Crystal & Space group & Case & Functional & Mean separation of the defect's oxygen atom from 4 neighbouring magnesium atoms [Å] \\
\hline
MgO & Fm-3m & native oxygen interstitial, q = -2, point group T$_d$ & RPBE at r2SCAN's lattice & 1.836 \\